{"compound": "CeAuAl", "space_group": "Pnma", "method": "r2SCAN", "bulk modulus [GPa]": 76}
{"compound": "Hf2TiS6", "space_group": "C2/m", "method": "r2SCAN+rVV10", "ΔE_hull [meV atom⁻¹]": 14, "cohesive energy (E_coh) [eV per atom]": 5.78, "D_calc [g/cc]": 5.15, "DFT+SOC formation energy [eV per atom]": -1.693}
{"compound": "Zr4MoZn3", "space_group": "P4/mmm", "method": "r2SCAN", "bulk modulus [GPa]": 119}
{"compound": "InZrS2", "space_group": "R3m", "method": "r2SCAN", "spectral width of the hyperbolic regime [eV]": 0.37, "⟨ε2^inter⟩ (800–2500 nm)": 16}
{"compound": "HfZn2Al5", "space_group": "C2/m", "method": "r2SCAN", "optical reflectivity R at 450 nm [%]": 66, "optical reflectivity R at 550 nm [%]": 66, "optical reflectivity R at 633 nm [%]": 64, "optical reflectivity R at 650 nm [%]": 64}
{"compound": "C10H10O2", "space_group": "P-1", "method": "r2SCAN+rVV10", "bulk modulus [GPa]": 16}
{"compound": "wurtzstannite Cu2MnGeSe4", "method": "r2SCAN shifted to the HSE06 gap", "index of refraction for a-polarized light (589 nm)": 2.94, "refractive index along the b axis at 589 nm": 3.21, "c-axis refractive index at 589 nm": 3.37}
{"compound": "Mn2InTaO6", "space_group": "R3", "method": "r2SCAN+U", "shear modulus of elasticity [GPa]": 71.4, "tensile modulus [GPa]": 189, "Poisson ratio": 0.32, "D_calc [g/cc]": 6.99, "modulus of hydrostatic compression [GPa]": 174, "universal anisotropy index A^U": 0.09}
{"compound": "Mo2Co3Rh3", "space_group": "P-6m2", "method": "r2SCAN+SOC", "MCA constant [MJ/m³]": 0.83, "magnetocrystalline energy [meV per magnetic atom]": 0.18}
{"compound": "Y8S7", "space_group": "Fm-3m", "method": "r2SCAN", "4d-projected electron count per Y site in the occupied bands": 2.2, "3p-projected electron count per S site in the occupied bands": 4.6, "occupied S 3p band center relative to the Fermi level [eV]": -5.57}
{"compound": "LiTl2V3F12", "space_group": "R-3m", "method": "HSE06", "theoretical direct band gap [eV]": 3.10, "theoretical Eg^SOC [eV]": 3.10}
{"compound": "CsNaBe2F6", "space_group": "C2/c", "method": "r2SCAN shifted to the HSE06 gap", "E_onset (direct absorption, α = 1/μm) [eV]": 9.34, "theoretical absorption onset energy minus bandgap [eV]": 0.26, "E_onset (direct absorption, α = 10/μm) [eV]": 10.42, "α at 589 nm (direct transitions only) [per μm]": 0.00, "photovoltaic efficiency limit of a 0.5 μm film from direct optical transitions [%]": 0.0}
{"compound": "Hf4C2BiAs", "space_group": "P-6m2", "method": "r2SCAN", "interband imaginary permittivity ε″ at 3 eV": 9.5, "interband imaginary permittivity ε″ at 5 eV": 11}
{"compound": "ScNiSn2", "space_group": "Cmcm", "method": "r2SCAN", "⟨ε2^inter⟩ (800–2500 nm)": 30}
{"compound": "EuZnSi", "space_group": "P63/mmc", "method": "r2SCAN", "interband imaginary permittivity ε″ at 0.5 eV": 29, "interband imaginary permittivity ε″ at 0.75 eV": 12, "interband imaginary permittivity ε″ at 1 eV": 10, "interband imaginary permittivity ε″ at 1.25 eV": 13, "interband imaginary permittivity ε″ at 1.5 eV": 17, "interband imaginary permittivity ε″ at 2 eV": 15}
{"compound": "Ni2IrSi", "space_group": "P4/mmm", "method": "r2SCAN", "unscreened free-carrier plasma energy ħω_p [eV]": 3.33, "first (lowest) plasmon energy [eV]": 20.13, "plasmonic quality factor −ε1/ε2 at 633 nm": 0.05, "fraction of incident sunlight absorbed by an opaque specimen [%]": 37, "T_vis of a 10 nm film [%]": 15, "spectral width of the hyperbolic regime [eV]": 0.00}
{"compound": "CsYGeS3", "space_group": "P21/m", "method": "r2SCAN+rVV10", "splitting of the top two valence bands [eV]": 0.71}
{"compound": "C12H34B12N4", "space_group": "P-1", "method": "r2SCAN+rVV10 shifted to the HSE06 gap", "static index of refraction (electronic only)": 1.73, "high-frequency relative permittivity": 2.98, "n at 589 nm": 1.75, "long-wavelength birefringence": 0.121, "birefringence at 589 nm": 0.131, "Abbe coefficient": 41}
{"compound": "NaAlCrF6", "space_group": "Imma", "method": "r2SCAN+U", "mean atomic spin moment of chromium including its induced spin density [μB]": 4}
{"compound": "La3Pd2Si3", "space_group": "Cmcm", "method": "r2SCAN", "lightness in the CIE L*a*b* color space": 72, "CIELAB red-green coordinate a*": 1, "CIE 1976 b* coordinate": 1, "chroma C*": 2}
{"compound": "Mg3Zn2As4", "space_group": "C2/m", "method": "r2SCAN", "free-carrier plasma frequency [eV]": 2.00, "rms Fermi velocity ⟨v_F²⟩^(1/2) [×10⁵ m/s]": 4.34, "ρ0λ product [×10⁻¹⁶ Ω m²]": 58.4, "min. plasma freq. [eV]": 1.53, "highest plasma frequency ωp in any direction [eV]": 2.21, "ρλ along the most favorable axis [×10⁻¹⁶ Ω m²]": 47.5}
{"compound": "CoGa2Al", "space_group": "Cmcm", "method": "r2SCAN", "unscreened free-carrier plasma energy ħω_p [eV]": 3.57, "smallest principal Drude plasma energy ħω_p [eV]": 3.48, "first (lowest) plasmon energy [eV]": 16.45, "fraction of incident sunlight absorbed by an opaque specimen [%]": 45, "T_vis of a 10 nm film [%]": 15, "spectral width of the hyperbolic regime [eV]": 0.00}
{"compound": "Zr2Nb4Al3C3", "space_group": "C2/c", "method": "r2SCAN", "4d-projected electron count per Zr site in the occupied bands": 2.9, "occupied Zr 4d band center relative to the Fermi level [eV]": -2.57, "4d-projected electron count per Nb site in the occupied bands": 4.1, "occupied Nb 4d band center relative to the Fermi level [eV]": -3.08, "3p-projected electron count per Al site in the occupied bands": 2.3, "occupied Al 3p band center relative to the Fermi level [eV]": -3.02}
{"compound": "ScNiIr", "space_group": "Imma", "method": "r2SCAN", "3d-projected electron count per Sc site in the occupied bands": 1.9, "occupied Sc 3d band center relative to the Fermi level [eV]": -2.61, "3d-projected electron count per Ni site in the occupied bands": 8.8, "occupied Ni 3d band center relative to the Fermi level [eV]": -2.12, "5d-projected electron count per Ir site in the occupied bands": 8.1, "occupied Ir 5d band center relative to the Fermi level [eV]": -3.34}
{"compound": "CuAg5", "space_group": "C2/m", "method": "r2SCAN", "optical reflectivity R at 450 nm [%]": 69, "optical reflectivity R at 550 nm [%]": 88, "optical reflectivity R at 633 nm [%]": 96, "optical reflectivity R at 650 nm [%]": 96}
{"compound": "Na2InAsTe4", "space_group": "P2/m", "method": "r2SCAN+rVV10", "5s-projected electron count per In site in the occupied bands": 1.1, "indium 5s band centre (filled states only, valence band top at zero) [eV]": -5.69, "5p-projected electron count per In site in the occupied bands": 1.8, "indium 5p band centre (filled states only, valence band top at zero) [eV]": -4.73, "4s-projected electron count per As site in the occupied bands": 2.0, "arsenic 4s band centre (filled states only, valence band top at zero) [eV]": -10.08}
{"compound": "Ba2CaC6O6N6", "space_group": "R-3", "method": "r2SCAN", "ΔE_hull [meV atom⁻¹]": 0.0, "cohesive energy (E_coh) [eV per atom]": 6.03, "D_calc [g/cc]": 3.63}
{"compound": "PdSnS4", "space_group": "P2/m", "method": "r2SCAN+rVV10", "me* (2° from [101]) [m₀]": 0.30, "me* (9° from [10−1]) [m₀]": 0.61, "electron effective mass along b [m₀]": 0.83}
{"compound": "Sc3PdCu2Al3", "space_group": "P-62m", "method": "r2SCAN", "3d-projected electron count per Sc site in the occupied bands": 1.9, "occupied Sc 3d band center relative to the Fermi level [eV]": -1.82, "4d-projected electron count per Pd site in the occupied bands": 9.3, "occupied Pd 4d band center relative to the Fermi level [eV]": -4.10, "3d-projected electron count per Cu site in the occupied bands": 9.7, "occupied Cu 3d band center relative to the Fermi level [eV]": -3.49}
{"compound": "K2MnF6", "space_group": "P63mc", "method": "r2SCAN+U", "electron DOS effective mass [m₀]": 14, "effective density of states for electrons at room temperature [per cm³]": 1.2e+21, "separation between the lowest conduction band and the next one of the same spin [eV]": 0.00, "E_CBM(opposite spin) − E_CBM [eV]": 0.66, "hole mass [m₀]": 19, "DOS effective mass m*_DOS (holes) [m₀]": 22}
{"compound": "TiPd2Au2", "space_group": "C2/m", "method": "r2SCAN", "Vzz at the Ti nucleus [×10²¹ V/m²]": 1.22, "EFG asymmetry parameter η at the Ti site": 0.78, "magnitude of the Ti quadrupole coupling constant [MHz]": 7.29, "position of the highest-frequency peak in the titanium NQR spectrum [MHz]": 1.46, "Vzz at the Pd nucleus [×10²¹ V/m²]": -4.82, "EFG asymmetry parameter η at the Pd site": 0.75}
{"compound": "KAuHfTe3", "space_group": "P2_1/m", "method": "r2SCAN+rVV10", "magnitude of the Hf quadrupole coupling constant [MHz]": 905, "position of the highest-frequency peak in the hafnium NQR spectrum [MHz]": 194}